First-principles data

tetragonal In2Zr4N (I4_1/amd) by SevenNet-l3i5 (machine-learned potential) => heat of formation -0.77 eV/atom